Computed values

PBEsol run on CuLa3 in Pnma finished: electronic DOS in a window of about ±0.4 eV centered on the Fermi energy = 1.290 states/eV per atom